| crystal | space group | system | functional | remark | result |
|---|---|---|---|---|---|
| Hf₂Si₂O₅N₂ in the amorphous state | - | reaction Si-O + H2 → Si-H + H-O of one molecule with one Si-O bond, one 1.61 Å Si–O bond chosen for a low transition state, attacked Si bonded to 3 O and 1 N, leaving O bonded to 1 Si and 1 Hf at 97° to the bond | PBE0-D3(BJ) on r2SCAN+rVV10 geometries | barely checked against measurements; a learned potential made the glass; other bonds change too; probably about 0.2 eV too low, to judge by coupled cluster on molecules; the search is unsure in glasses with a metal; the attacked bond doesn't fully break; a higher saddle may lie on the way | relative TS energy ΔE_TS (w.r.t. the gas-phase reactant and guest-free glass) 1.23 eV |
| (100)-oriented freestanding β-Ga₂O₃ (C2/m) film 6 cation layers thick | - | indexed on a 12.2 × 3.0 × 5.8 Å cell, 2×1 cell, bare, doped with 2 N for O and 1 O vacancy per 35 Å² cell, dopants in the outermost cation layer | LDA on r2SCAN+rVV10 geometries | the same calculation in r2SCAN+rVV10 missed its lab check | segregation energy (mid-slab reference, negative values favourable) -0.055 eV per N |
| bilayer of BiTeBr (Br-Bi-Te from the bottom) on BiTeBr (Te-Bi-Br from the bottom) sliding from AbC AbC to AbC BcA stacking | - | sites labeled bottom to top, uppercase for anions and lowercase for cations | rev-vdW-DF2 | not checked against measurements; sensitive to the choice of valence shells | interlayer binding energy in AbC AbC stacking 12.39 meV/Å^2; sliding barrier out of AbC AbC stacking 20.36 meV per unit cell; areal sliding energy barrier out of AbC AbC stacking 1.284 meV/Å^2; barrier to interlayer sliding from the AbC BcA stacking order 17.38 meV per unit cell; peak interlayer shear stress (AbC AbC start) 262 MPa |
| wurtzite-type Al₀.₆₇Sc₀.₃₃N(0001) capacitor with Ti-terminated TiN(111) electrodes at zero bias | - | 8 cation planes thick, ordered alloy with zigzag chains of the rarer cation, rock-salt TiN strained to fit the film, abrupt single-domain model, with Mo in place of the metal of the electrode's first plane at its top interface, polarized away from the top interface, at the interface that the polarization points away from | r2SCAN+rVV10 | not checked against measurements; the electrode is strained by up to 5.6%; an electrode reconstructed | d(outermost film cations–first electrode plane) 2.47 angstrom; buckling of the first electrode layer 0.08 angstrom; net Bader charge on the half of the electrode adjacent to the interface 3.60 e/nm²; average net Bader charge of the outermost N in the film -2.01 e; maximum height of the film's N atoms above its outermost cation plane 0.85 angstrom |
| reaction RuCp2* → Ru(Cp)* + (Cp)* on Al/Ru-terminated RuAl(110) | - | - | harmonic transition-state theory on rev-vdW-DF2 | this method missed its lab check on barriers; the path may rise further; only an estimate, as no saddle converged | log10 of the forward rate constant in s⁻¹ at 200 °C -6.2; log10 of the forward rate constant in s⁻¹ at 300 °C -2.9; log10 of the forward rate constant in s⁻¹ at 400 °C -0.7; log10 k_b (s⁻¹ per site, unit coverages) at 300 °C -20.2; log10 of the reaction probability per incident gas molecule at 300 °C -11.9 |
| ordered Hf₀.₅Zr₀.₅O₂ | P2₁, No. 4 | substitutional Rh impurity at the Zr site, ordered phase of the alloy | r2SCAN with HSE06 band edges | a charge may not be stable; the carriers may be the host's own | maximum stable charge state 3 e |
| amorphous indium gallium oxide with an atomic In:Ga ratio of 3:1 | - | H on metal at an O vacancy holding one H (charge +1) | HSE06 on r2SCAN geometries | such values missed their lab check, which had only other elements; a learned potential made the glass; some sites aren't minima in HSE06; some sites include a lasting rearrangement of the glass | mean ²H abs(C_Q), 6 sites bonded to 1 In and 1 Ga 0.067 MHz |
| edge-site SiH₂-Si bond of a Si10 cluster model of H-terminated Si(100), oxidized in water by a H₂O₂ + NH₃ mixture | - | 3 extra waters included explicitly, relative to the preassociated etchant at 1 M, multistep oxidation path | r2SCAN-D4/SMD//B3LYP-D4 | this method missed its lab check | Gibbs free energy of activation ΔG‡ at 25 °C for the greatest climb from the reactants or any previously reached minimum 53.9 kJ/mol; log10 of the per-bond transition state theory rate in s⁻¹ at 25 °C with 1 M preformed etchant complex 3.4 |
| gold solute at the Σ11[11̄0](113) symmetrical tilt grain boundary in face-centered cubic copper | - | substituted for the most compressed Cu atom, one solute atom per 0.85 nm² of grain boundary | r²SCAN | this method missed its lab check | energy change on moving the solute from a substitutional site in bulk Cu to the segregation site 0.01 eV |
| monoclinic HfO2 | P21/c | Ti on Hf's site next to Y on Hf's site, charge 0, spin 1/2, about C1 symmetry, nucleus: Y with 7 O at 2.15 to 2.46 Å, part of the defect, 4.54 Å from the atom with the most spin | PBEsol on HSE06 geometries | a lower, rearranged state exists; the isotropic part lacks core polarization | isotropic part of the ⁸⁹Y hyperfine tensor -5.75 MHz; ⁸⁹Y uniaxial hyperfine constant (A∥ − a_iso)/2 -1.80 MHz |
| F-covered AlN(0001) having three F atoms for each four uppermost Al | - | top Al atom (originally bonded to 3 N and 3 F) carrying 1 OCH3 (the surface has 1 F fewer), lateral cell area of 1.33 nm² | r2SCAN+rVV10 | the polar slab has an unscreened field | Bader charge on Al 2.50 e; total net charge on the ligands (Bader) -0.85 e; outward relaxation of the Al atom -0.24 angstrom; shortest bond distance from the Al atom to the surface 1.86 angstrom; number of remaining Al–surface bonds 3 |
| 4H-SiC | P63mc | B on C's site next to Ga on Si's site, 4H polytype, charge -1, spin 1/2, on the hexagonal site of Si and the quasi-cubic site of C, about Cs symmetry, nucleus: C with 4 Si at 1.88 to 1.90 Å, 2.99 Å from the atom with the most spin | r2SCAN on HSE06 geometries | in a test radical the isotropic part was over 25% off the all-electron value | ¹³C isotropic hyperfine parameter a_iso 15.4 MHz; dipolar ¹³C hyperfine coupling constant T (A∥ = a_iso + 2T) 3.79 MHz |
| the gas-phase ligand exchange ZrH2Cl2 + SiH4 → ZrH3Cl + SiH3Cl | - | - | CCSD(T)//ωB97X-D3(BJ) | not checked against measurements | ΔH of reaction at 298 K 138.7 kJ/mol |
| Re atom occupying an Ru site in amorphous Ru₈₀P₂₀ | - | sample mean, one value per site | RPBE on r2SCAN geometries | not checked against measurements; a learned potential made the glass; sites were chosen for an easy hop of the host's atom | vacancy binding energy, E_b, with a neighbouring Ru vacancy (positive if attractive) -0.06 eV; ΔE‡ for the hop into a neighboring Ru vacancy 1.07 eV |
| amorphous InGaZnO₄ capped with amorphous HfO₂ | - | Hf atom (bonded to 6 O at 1.98 to 2.29 Å; 2.3 Å from the defect's centre; 0.5 Å into the amorphous HfO2 from the interface) at an O vacancy (charge +2; 0.9 Å into the amorphous InGaZnO4 from the interface) in a stack | PBEsol ΔSCF on HSE06 geometries | atoms' shifts narrowly missed their lab check; one small model of the interface; includes a wider rearrangement of the stack; the frozen core made Hf's shifts 21% too large in test molecules | ΔE_B(Hf 4f) relative to the same atom in the defect-free system 0.44 eV; initial-state contribution to the Hf 4f core-level shift relative to the same atom without the defect 0.48 eV; ΔE_B^final(Hf 4f), screening term only, vs. the same atom without the defect -0.04 eV |
| amorphous indium zinc oxide with an atomic In:Zn ratio of 1:2 | - | In atom (bonded to 6 O; 3.61 Å from the defect) at an O vacancy with two H 4.1 and 4.2 Å away (charge 0; as two H on metals; the missing O was bonded to 4 In; the metals nearest to the vacant site are In at 2.3 Å, In at 2.6 Å, In at 2.6 Å, In at 2.8 Å and Zn at 3.0 Å) | r²SCAN | such values missed their lab check, which had only other elements; a learned potential made the glass | C_Q(¹¹⁵In) -222 MHz; EFG asymmetry parameter η 0.64 |
| GaP | - | substitutional Mg impurity at the Ga site complexed with a substitutional Cd impurity at the Ga site, charge -1, spin 1/2, about Cs symmetry, nucleus: P with 2 Ga at 2.30 to 2.31 Å, 1 Mg at 2.49 Å and 1 Cd at 2.52 Å, with the most spin | HSE06 | the isotropic part lacks core polarization | ³¹P isotropic hyperfine interaction a_iso 64.9 MHz; dipolar ³¹P hyperfine coupling T (A∥ = A_iso + 2T) 131 MHz |
| gaseous Ir(C2H4)2 | - | name: bis(ethylene)iridium | binary-encounter-Bethe (BEB) theory on G0W0 levels//ωB97X-D3(BJ) | not checked against measurements | electron-impact TICS at 8 eV 0.0944 Å²; electron-impact TICS at 10 eV 1.13 Å²; electron-impact TICS at 12 eV 2.66 Å²; electron-impact TICS at 15 eV 5.27 Å²; electron-impact TICS at 20 eV 9.61 Å²; electron-impact TICS at 30 eV 15.4 Å² |
| the Ni adatom on Ni/Si-terminated δ-Ni2Si(101) | - | ideal cut, lowest-energy termination | RPBE | the same calculation in r2SCAN missed its lab check on pure metals' adatoms; a lower path may exist; uses lower magnetic states in which it wasn't relaxed | migration energy E_m for motion across [010] 1.36 eV; diffusion activation energy Q = E_f + E_m across [010], stoichiometric crystal at 300 °C 1.85 eV |
| amorphous InGaZnO₄ with 6.9 OH groups/nm² | - | N atom (in C6H16N2Zr; bonded to 2 C and Zr; one of 2 alike) of the adsorbed product of the step O-H* + O-Zr(NEtMe)3* → (O)2Zr(NEtMe)2* + HNEtMe (earlier: Zr(NEtMe)4 binds at O-H and loses NEtMe as HNEtMe), adsorbate coverage of 0.86 per nm² | r2SCAN ΔSCF on r2SCAN+rVV10 geometries | its lab check passed, but had no case like this; one small patch, and a learned potential made the glass; the surface is metastable, as it has a lower form; the product may have lower forms | N 1s binding energy (referenced to the vacuum level of the adsorbate-free surface, calibrated to one measured line) 402.20 eV |
| the reaction (CH3)2NNH2* → N(CH3)2* + NH2* on Rh(111) precovered with 1.9 (MeCp) per nm² | - | 1.57 nm² cell | RPBE//rev-vdW-DF2 | the clean surface's cell may differ in width | transition-state energy relative to that on the clean surface, both referenced to the gas phase 0.73 eV |
| BF₃ adsorbed on low-cristobalite SiO₂(101) with a surface F density of 4.9 nm⁻² | - | molecular adsorbate, areal density 0.61 nm⁻² | r2SCAN+rVV10 | - | distortion energy of the surface on adsorption 0.01 eV; energy cost of distorting the adsorbate from its free geometry to its adsorbed geometry 0.00 eV; adsorbate-surface interaction energy relative to the deformed fragments -0.31 eV; E_c^nl contribution to E_ads -0.14 eV; zero-point energy change upon adsorption (ΔZPE) 0.02 eV; maximum harmonic frequency of the adsorbate 1473 cm^-1 |
| bixbyite In2O3 | Ia-3 | Cd on In's site, C2-symmetric In site, charge -1, no free-carrier scattering | r2SCAN + T-matrix and Boltzmann transport | this method missed its lab check on dopants that give free carriers; the defect's scattering is probably a little low | phonon thermal conductivity at 300 K and a defect density of 1 × 10¹⁷ cm⁻³ 13.4 W/mK; lattice component of the thermal conductivity at 300 K with 1 × 10¹⁸ defects per cm³ 13.4 W/mK; κ_L at 300 K with 1 × 10¹⁹ defects/cm³ 13.4 W/mK; lattice thermal conductivity at 300 K for a defect concentration of 1 × 10²⁰ cm⁻³ 12.9 W/mK; 300 K lattice thermal conductivity at a defect density of 1E21 cm-3 10.6 W/mK |
| InAlP₂ in space group P-4m2 doped to 1.4×10²¹ cm⁻³ with O on the P sublattice (6.25% of sites) | - | ordered alloy, periodic dopants in charge state q = 0, undoped lattice parameters from r2SCAN, w/o SOC | r²SCAN | not checked against measurements | energy shift upon doping of the lowest majority-spin level of the split conduction band minimum 0.116 eV; spectral weight of the lowest majority-spin level of the split conduction band minimum 48 %; 2nd-lowest majority-spin CBM sublevel shift (doped minus undoped) 0.165 eV; share of spectral weight in the second-lowest sublevel of the split CBM, majority spin 27 % |
| GaN | - | substitutional O impurity at the N site complexed with a substitutional Li impurity at the Ga site, charge +1, spin 1, about C1 symmetry, nucleus: Ga with 4 N at 1.93 to 1.95 Å, 1.95 Å from the atom with the most spin, the 2nd highest in isotropic coupling's size of 3 such | HSE06 | the isotropic part lacks core polarization | ⁶⁹Ga isotropic hyperfine coupling -51.3 MHz; ⁶⁹Ga anisotropic hyperfine parameter b (A∥ = a + 2b) 0.78 MHz |
| isolated Cu adatom at the B-type step (triangular microfacet) on Re(0001) | - | - | transition-state theory on RPBE with r2SCAN+rVV10's prefactor | the same calculation in r2SCAN+rVV10 missed its lab check on barriers; only a scale, as the barrier is under 3 kT | terrace site-to-site jump frequency per path at 400 °C 2.1e+11 s⁻¹ |
| TiSi₂ | Fddd, No. 70 | unsupported 0.87-nm-thick nanosheet with (111) faces, made, shortest axis a, longest axis c, slab of 14 atomic planes terminated by Si on both sides, cut 0.28 Å above the next Si plane, top face carrying an ordered Cl layer at 4.4 atoms nm⁻², at 300 K with current in the [11̄0] direction | PBEsol on rescaled r2SCAN geometries | not checked against measurements | ballistic Landauer conductance per width 4.53 G₀/nm; ballistic conductance per unit cross-sectional area 0.406 ×10¹⁵ S/m²; ballistic G/A as a fraction of the bulk value 0.651; bulk-normalized conductivity (CRTA, same τ as bulk) 0.338 |
| the gas-phase protolysis TaI5 + PH3 → Ta(PH2)I4 + HI | - | - | PW6B95-D3(BJ)//ωB97X-D3(BJ) | the same calculation in ωB97M-V missed its lab check on transition metals' reaction enthalpies | ΔH of reaction at 298 K 67.7 kJ/mol |
| O-deficient site (V_O) with added N close to the a-HfO₂/a-SiO₂ interface | - | 2.7 angstroms inside the HfO₂ (amorphous) from interface 1 | TASK | one site in one model; the same calculation in HSE06 missed its lab check | +1/-1 trap level above the valence band edge of amorphous HfO₂ 1.44 eV |
| gas-phase ion-pair formation e⁻ + MnCp(CO)(PF3) → MnCp(PF3)⁻ + CO⁺ + e⁻ | - | - | r2SCAN-D4//ωB97X-D3(BJ) | not checked against measurements; a ground state's spin is unsure | thermodynamic threshold (T = 0 K) 14.41 eV |
| rearranged amorphous Al₂O₃ with F | - | one impact of a neutral 25 eV Ar atom, normal impact, in-plane distance from the aim point 1.32 Å for F (height 0.7 Å) and 1.45 Å for Al (depth 0.5 Å), sample at 0 K, depths referenced to the topmost host atom, negative outward | r2SCAN molecular dynamics | one trajectory, not a mean; a learned potential made the glass | depth z of the projectile 37 fs into the simulation -0.26 angstrom; depth z of the projectile 42.1 fs into the simulation -0.02 angstrom; depth z of the projectile 72.7 fs into the simulation 0.44 angstrom; depth z of the projectile 108.1 fs into the simulation -0.23 angstrom; depth z of the projectile 122.8 fs into the simulation -0.72 angstrom; depth z of the projectile 153.3 fs into the simulation -1.85 angstrom |
| non-crystalline In–Ga–Zn oxide with [In]:[Ga]:[Zn] = 10:1:1 | - | O atom (bonded to 3 In; 2.73 Å from the defect) at an O vacancy (charge +2; the missing O was bonded to 2 In and 1 Zn; nearest metals In at 2.4 Å, Zn at 2.5 Å, In at 2.6 Å, In at 3.3 Å and In at 3.6 Å) | LAK on r2SCAN geometries | such values missed their lab check; a learned potential made the glass; the structure isn't a minimum in HSE06; includes a lasting rearrangement of the glass | C_Q (e²qQ/h) of ¹⁷O 4.70 MHz |